DFT results

rVV10 run on cubic TiAl3, point defect In_Al, site fraction 1/24 finished: density of states within about 0.4 eV of the Fermi level = 0.564 states/eV per atom